K₂Pb₂Se₃ (No. 12) by PET-OMat-S (machine-learned potential) → formation energy per atom -0.8 eV/atom
CaTiGa (P4/nmm) by WC → formation energy per atom -0.3 eV/atom
HfTa₅Sn₂ (No. 115) by mBEEF → formation energy per atom -0.1 eV/atom
KNa₂Au₃P₂ (No. 166) by PET-MAD-S 1.6 (machine-learned potential) → formation energy per atom -0.5 eV/atom
V₂RhSi₂ (No. 127) by r2SCAN+D3(BJ)-ATM → formation energy per atom -0.6 eV/atom
ScZr₃C (No. 221) by MACE-MPA-0 (machine-learned potential) → formation energy per atom -0.3 eV/atom
Rb₂V₂Br₃Cl₃ (No. 6) by WC (remark: not the ground state; doubtful: it includes the strain energy of another functional's geometry) → formation energy per atom -1.4 eV/atom
YGaO3 (R-3c) by r²SCAN → formation energy per atom -2.9 eV/atom
MgHg₂Zn₂Se₅ (No. 119) by r²SCAN → formation energy per atom -0.7 eV/atom
ZnPb3S4 (C2/m) by GGA-PBEsol → formation energy per atom -0.5 eV/atom
Sr₂HfAlO₆ (No. 225) by rMS-RPBEl → formation energy per atom -2.8 eV/atom
Zn₂C₃ (No. 12) by r²SCAN → formation energy per atom 0.5 eV/atom
BaNi₂As₂ (No. 12) by GGA-PBEsol → formation energy per atom -0.7 eV/atom
Mg₃CdZn₂O₆ (No. 156) by SevenNet-l3i5 (machine-learned potential) → formation energy per atom -1.9 eV/atom
Sc₂Zn₃Al (No. 8) by GGA-PBEsol → formation energy per atom -0.4 eV/atom
ScSbO₄ (No. 14) by r²SCAN → formation energy per atom -2.6 eV/atom
ordered MgS₀.₂₅Te₀.₇₅ (No. 38) by LDA+SOC → formation energy per atom -1.0 eV/atom
MgThI₆ (No. 162) by BEEF-vdW → formation energy per atom -1.4 eV/atom
Cd₃Mg₂S₄Se (No. 160) by r²SCAN → formation energy per atom -1.1 eV/atom
RbYS2 (P-3m1) by WC → formation energy per atom -1.9 eV/atom
CaRu₂O₆ (No. 162) by MACE-MPA-0 (machine-learned potential) → formation energy per atom -1.6 eV/atom
BiTaO₄ (No. 8) by WC (remark: doubtful: it includes the strain energy of another functional's geometry) → formation energy per atom -2.2 eV/atom
LaAuZn2Si (Imm2) by PET-OMat-S (machine-learned potential) → formation energy per atom -0.6 eV/atom
ScCuNiSn (No. 216) by MS2 → formation energy per atom -0.5 eV/atom
MgCd₃Zr₄Zn₄ (No. 107) by r2SCAN+SOC → formation energy per atom -0.1 eV/atom
In₃Ga₄PAs₆ (No. 8) by r²SCAN → formation energy per atom -0.4 eV/atom
AgGaSTe (I212121) by vdW-DF3-opt2 → formation energy per atom -0.4 eV/atom
Ti2Cu5Pd (I4/mmm) by GGA-PBEsol → formation energy per atom 0.0 eV/atom
LaInSeS (Pm) by r²SCAN → formation energy per atom -1.6 eV/atom
Sn₂PbGe₃Te₆ (No. 1) by r²SCAN → formation energy per atom -0.2 eV/atom
CSi₉ (No. 160) by LDA (remark: doubtful: it includes the strain energy of another functional's geometry) → formation energy per atom 0.2 eV/atom
Al₂Y (No. 139) by optB88-vdW → formation energy per atom -0.3 eV/atom; vs observed: Al2Y (Fd-3m): formation enthalpy = -151 kJ/mol, or -0.523 eV/atom (298 K)